We ran optB88-vdW//rev-vdW-DF2 on the reaction Al(CH3CH(CH2)CH3)2(Cp)* → Al(CH3CH(CH2)CH3)2* + (Cp)* on Al/Rh-terminated RhAl(110) (remark: this method puts whole depositions too far uphill) and found that its reaction energy for separately adsorbed reactants and products is -0.37 eV. We ran RPBE on rescaled r2SCAN geometries on cleavage along a (111) plane doped with V at Cu sites in copper (space group Fm-3m) (V areal density 4.52 nm⁻², i.e. 1 per 4 in-plane primitive cells, uncharged cell, interlayer spacing 2.06 Å at the cut) (remark: not checked against measurements) and found that its rigid ΔW_sep per V atom (doped minus pure crystal) is 0.28 eV, its rigid-block cohesive strength estimated at the separation of maximum traction in r2SCAN is 18.4 GPa and its estimated change in peak cohesive stress (σ_max − σ_max,pure)/σ_max,pure at the r2SCAN peak-traction opening is 5.9 %. When the etch step (*Ge)(*Si)SiF2 + F(g) → (*Si)SiF3 + *Ge• (F• breaking the Si-Ge back bond, from the Si side; once the site has reacted with 1 F2; Ge in place of one of the site's Si neighbours) on Si(100)-(2×1), with one F on each dimer atom (1.18 nm² cell) is calculated with r2SCAN+rVV10 (remark: the path was followed in a higher electronic state), the reaction ZPE change, ΔZPE_rxn (product minus separated reactants) is 0.07 eV. We ran LDA on r2SCAN+rVV10 geometries on a short-circuited Ti(0001)/wurtzite AlN(0001)/Ti(0001) capacitor (8 cation planes thick, hcp Ti strained to fit the film, single domain) (remark: the same calculation in HSE06 missed its lab check; the electrode is strained by up to 5.9%; an interface reacted) and found that its electron barrier Φ_e at the interface with negative bound polarization charge is 1.79 eV, its electron barrier height for polarization directed toward the interface is 2.75 eV, its φ_Bp at the interface where P points from the electrode into the film is 2.57 eV and its p-type Schottky barrier with polarisation pointing towards the interface is 1.60 eV. We ran harmonic transition-state theory on r2SCAN+rVV10//rev-vdW-DF2 on the reaction IrCl* → Ir* + Cl* on Ir(111) (remark: the same calculation in rev-vdW-DF2 missed its lab check on barriers) and found that its base-10 logarithm of the forward reaction rate constant in s⁻¹ at 200 °C is 0.4, its base-10 logarithm of the forward reaction rate constant in s⁻¹ at 300 °C is 2.5, its base-10 logarithm of the forward reaction rate constant in s⁻¹ at 400 °C is 3.9 and its log10 of the backward rate constant in site⁻¹ s⁻¹ at 300 °C and unit coverages is 10.4. When a Li substitutional on Ga in gallium monoarsenide (charge state -2, free-carrier scattering neglected) is calculated with r2SCAN + T-matrix and Boltzmann transport (remark: this method missed its lab check on dopants that give free carriers; the defect's scattering is probably a little low; the change in the bonds probably reaches beyond the atoms calculated), the lattice heat conductivity for 1 × 10¹⁷ defects per cubic centimetre at 300 K is 42.5 W m-1 K-1, the phonon heat conductivity for 1 × 10¹⁸ defects per cubic centimetre at 300 K is 42.1 W m-1 K-1, the k_L (300 K, defect conc. 1e19 cm⁻³) is 38.6 W m-1 K-1, the phonon thermal conductivity at 300 K and a defect density of 1 × 10²⁰ cm⁻³ is 24.1 W m-1 K-1 and the lattice thermal conductivity at 300 K for a defect concentration of 1 × 10²¹ cm⁻³ is 9.30 W m-1 K-1. We ran r2SCAN+rVV10 on a Ti substitutional on Sn in α-tin(II) oxide and found that its nearest-neighbor Ti-O distance (charge state +1) is 1.95 Å and its magnitude of the Ti displacement from its lattice site for defect charge +1 is 0.47 Å. When the band of the C-C stretch of CH bonded to two C and Hf (mixed with the skeletal bend at Hf bonded to five C, N and two O; the lower in wavenumber of 2 such; one mode per cell) at the reacting site after the step O-H* + O-Hf(C5H5)(NMe2)2* → (O)2Hf(C5H5)(NMe2)* + HNMe2 (earlier: HfCp(NMe2)3 binds at O-H and loses NMe2 as HNMe2) on OH-terminated amorphous SiO2 (4.1 OH nm⁻²) (simulation cell of 1.5 nm²) is calculated with PBEsol (remark: not checked against measurements; one small patch, and a learned potential made the glass; the product may have lower forms; rough, from few k-points), the IR band intensity per simulation cell (sum over both field directions parallel to the surface) is 1.5 km/mol. When a single Rh adatom on the Ni(111) surface is calculated with RPBE (remark: the same calculation in r2SCAN+rVV10 missed its lab check on metal adatoms), the adsorption energy relative to the free atom (negative = bound) is -3.640 eV. When a Ga atom (bonded to 4 O; 3.08 Å from the defect) at interstitial H (charge -1; as H on metal; nearest metals Ga at 1.7 Å, Zn at 1.8 Å, Zn at 2.6 Å, In at 3.0 Å and Ga at 3.1 Å) in InGaZnO4 quenched into the amorphous state at 270 K ps⁻¹ is calculated with LAK on r2SCAN geometries (remark: such values missed their lab check; a learned potential made the glass; usually not the lowest form at this charge), the nuclear quadrupole coupling constant C_Q of ⁷¹Ga is 14.7 MHz. When an extra hydrogen atom in an interstitial position near the boundary between HfO2/SiO2 and the (001) face of Si0.75Ge0.25 strained to match silicon (in Si0.75Ge0.25, 6.6 Å from the lower Si0.75Ge0.25(001)/SiO2 interface (no. 4), bonded to 2 Si for q = +1 and 1 Si for q = -1) is calculated with HISS (remark: one site in one model; a metastable level in HSE06; the same calculation in HSE06 missed its lab check), the +1/0 trap level above the Si0.75Ge0.25 valence band edge is 0.87 eV and the 0/-1 trap level above the Si0.75Ge0.25 valence band edge is 0.64 eV. When calcium- and titanium-codoped wurtzite GaN, with 16.7% and 16.7% of cation sites occupied, respectively ((0001) monodomain film, in-plane biaxial strain -2%, a single quasi-random Ga32Ca8Ti8N48 configuration) is calculated with r2SCAN+rVV10 (remark: not checked against measurements), the C11 is 277 GPa, the C12 is 143 GPa, the C13 is 119 GPa, the C33 is 277 GPa and the C44 is 59 GPa. When vacant O site in amorphous In2O3 (180-atom cell, configuration 5) is calculated with HISS + transition-state theory with r2SCAN prefactors (remark: a learned potential made the glass; not checked against measurements), the E_a from an Arrhenius fit of the defect diffusivity over 100–400 °C, charge state +2 is 1.32 eV and the log10 of the diffusion pre-exponential factor D_0 in cm²/s, charge state +2, 100 to 400 °C is -0.5. We ran binary-encounter-Bethe (BEB) theory on Hartree-Fock orbitals with an ωB97M-V threshold on gaseous Ni(CO)3(N2) (name: tricarbonyl(dinitrogen)nickel) (remark: not checked against measurements; its ionization threshold is unsure; Hartree-Fock's electronic state may differ from DFT's) and found that its σ_max (total electron-impact ionization) is 13.4 Å² and its peak position of the electron-impact ionization cross section is 108 eV. When the initial uptake of MoO2Cl2 after the inhibitor ethanol (100 Pa; a layer with a one-molecule gap in each cell wherever it stays) on clean (110) surface of molybdenum in comparison with amorphous Ta2O5 bearing 4.7 OH per square nanometer (P_prec = 10 Pa) is calculated with transition-state theory on rev-vdW-DF2//r2SCAN+rVV10 (no better than guessing on published processes) (remark: this method missed its lab check on sticking probabilities; first steps on ideal surfaces, not a film's selectivity; one patch of a glass that a learned potential made; the limits are for a further step that takes 1 s or no time; the slab has a lower form; this approach missed its lab check on selectivity; uptake on Mo(110) is rough; uptake on Ta2O5 is rough), the lower bound on the base-10 logarithm of the uptake rate on Mo(110) relative to Ta2O5 at 250 °C is 0.3, the lower bound on the base-10 logarithm of the uptake rate on Mo(110) relative to Ta2O5 at 400 °C is 1.2, the orders of magnitude by which uptake on Mo(110) is faster than on Ta2O5 at 250 °C, upper limit is 2.5 and the orders of magnitude by which uptake on Mo(110) is faster than on Ta2O5 at 400 °C, upper limit is 2.6. When Nb2B3 (space group Cmcm) ((111) single crystal, in-plane transport perpendicular to [10-1], fully diffuse surface scattering (p = 0)) is calculated with r2SCAN + a Boltzmann size-effect model (remark: not checked against measurements; its bulk resistivity comes from a calculation that missed its lab check), the ρ(295 K) of a square wire, w = h = 5 nm is 46.6 micro-ohm cm, the ρ(295 K) of a square wire, w = h = 10 nm is 31.3 micro-ohm cm and the ρ(295 K) of a square wire, w = h = 20 nm is 23.6 micro-ohm cm. When NH3 adsorbed on Rh(211) is calculated with RPBE//rev-vdW-DF2 (remark: the same calculation in rev-vdW-DF2 missed its lab check on binding energies), the harmonic Gibbs free energy of adsorption at 10 Pa and 200 °C is 0.37 eV, the harmonic Gibbs free energy of adsorption at 10 Pa and 300 °C is 0.58 eV and the harmonic Gibbs free energy of adsorption at 10 Pa and 400 °C is 0.78 eV. We ran PBE0-D3(BJ)/SMD//B3LYP-D4 with 12 explicit outer waters on the conversion of aqueous [Ba(H2O)9]²⁺ to [Ba(HO2)(H2O)8]⁺ by uptake of HO2⁻ and loss of H2O (ligand, in any protonation state: peroxide) (remark: the same calculation in ωB97M-V/SMD missed its lab check; the method's mean absolute error on like measurements is 2.2 log units) and found that its lg K for complex formation at 25 °C is 0.5. We ran r2SCAN-D4//PBE0-D3(BJ) on the gas-phase reaction TiMe4 + NH3 → TiMe3(NH2) + CH4 (remark: not checked against measurements; the barrier from the reactants' complex may be much higher) and found that its ΔH^‡ at 298 K for one step, referenced to isolated reactants is 43.2 kJ mol⁻¹. When the decomposition of adsorbed SiHF2 to adsorbed SiHF and adsorbed F on the silicon-terminated (10-11) face of hexagonal MoSi2 is calculated with RPBE//rev-vdW-DF2 (remark: not checked against measurements; the surface itself rearranges; a pose with a barely broken bond is lower), the reaction energy for separately adsorbed reactants and products is -0.28 eV. We ran harmonic transition-state theory on optB88-vdW//rev-vdW-DF2 on SiH2Br2* dissociation to SiH2Br* + Br* at the (110) surface of molybdenum (remark: the same calculation in rev-vdW-DF2 missed its lab check on barriers; it probably has a faster way to split; further bonds break past the saddle) and found that its base-10 logarithm of the forward reaction rate constant in s⁻¹ at 200 °C is 12.2, its base-10 logarithm of the forward reaction rate constant in s⁻¹ at 300 °C is 12.3, its base-10 logarithm of the forward reaction rate constant in s⁻¹ at 400 °C is 12.4, its log10 of the backward rate constant in site⁻¹ s⁻¹ at 300 °C and unit coverages is 2.8 and its log10 of the reaction probability per incident gas molecule at 300 °C is 0.0. We ran HSE06-D3(BJ)//r2SCAN+rVV10 on the reaction N-H* + Sn(NMe2)4 → N-Sn(NMe2)3* + HNMe2 (first ligand exchange) on AlN (10-10) surface, NH2:Al = 1:1 and H:N = 1:1 in the top layer, NH2 on Al and H on N (surface supercell of 0.93 nm²) (remark: r2SCAN+rVV10 missed its lab check on barriers; a higher saddle may lie on the way; a lower path may exist; crowded by its periodic images) and found that its activation barrier relative to the adsorbed state is 0.98 eV, its ΔE‡ measured from the infinitely separated reactants is 0.03 eV, its ΔE‡_rev (adsorbed products) is 0.58 eV and its overall reaction barrier, maximum energy rise from any state to a subsequent state, including product desorption is 0.98 eV. We ran ωB97M-V/SMD//B3LYP-D4 on the aqueous oxidation of the Ge-H bond of Ge(SiH3)F2-H (a cluster model of SiGe) by H2O2 (3 further explicit waters, etchant at 1 mol/L, multistep oxidation) (remark: this method missed its lab check; the change with temperature is unreliable; probably too high, as this functional overestimates saddles with a long O-O bond; ωB97M-V's barriers for Ge and SiGe are far above those from measured etch rates) and found that its maximum Gibbs energy rise from the reactants or any minimum to a later transition state at 80 °C is 141.7 kJ mol⁻¹ and its log10 of the Eyring rate constant per bond (s⁻¹) at 80 °C and 1 M etchant is -8.1. We ran harmonic transition-state theory on rev-vdW-DF2 on the reaction HCOOH* → HCO* + OH* on Ru(0001) precovered with 1.3 PhEt per nm² (1.59 nm² cell, PhEt: ethylbenzene) (remark: this method missed its lab check on clean surfaces' barriers; an adsorbed state may be short-lived) and found that its log10 of the backward rate constant in site⁻¹ s⁻¹ at 300 °C and unit coverages is 4.8.